Simulation summary

Calculations on Ca2Pt3Sn [R-3m, No. 166] with DFT-r2SCAN yield an unscreened Drude plasma energy of 5.06 eV, a minimum unscreened ħω_p over polarizations of 4.04 eV, a lowest plasmon energy of 10.89 eV, a localized surface plasmon resonance quality factor −ε1/ε2 at 633 nm of 0.66, an absorptance averaged over the solar spectrum in the opaque limit of 34 % and a luminous transmittance of a 10 nm thick film of 32 %. With r²SCAN+U, we obtain for K2Mn3V2O8(OH)2 [C2/m, No. 12] an elastic constant C46 of -3.9 GPa. With DFT-r2SCAN, we obtain for Ca2RuSbO6 [P2_1/c, No. 14] an average spin moment per Ru atom including induced moments of 1 μB. With DFT-HSE06, we obtain for SrSn2Te3 [Immm, No. 71] a calculated Eg (direct) of 1.05 eV, a bandgap calculated with spin–orbit coupling (SOC) of 0.86 eV and a calculated minimum vertical band gap in the presence of SOC of 0.86 eV. With r²SCAN+rVV10, we obtain for CsGaBiH [P3m1, No. 156] a DOS effective mass md* of the conduction band of 0.042 m_0, a CB effective density of states at 300 K of 2.1e+17 cm^-3, an energy separation to the next conduction band of 2.84 eV, an effective hole mass of 0.37 m_0, a valence band DOS mass of 1.1 m_0 and a VB effective density of states at 300 K of 2.9e+19 cm^-3. Calculations on CsRbNbCl6 [P-31c, No. 163] with r²SCAN+rVV10 yield a net spin moment of 0.11 μB/atom. Calculations on Be2GeSiP4 [I-4, No. 82] with DFT-r2SCAN yield a r2SCAN gap without SOC of 1.09 eV. With DFT-r2SCAN, we obtain for Cu4Se3 [Fd-3m] a volume-normalized absorption cross section of a small nanosphere in water (400–700 nm) of 10 μm²/μm³ and a volume-normalized absorption cross section of a small nanosphere in water (700–1350 nm) of 24 μm²/μm³.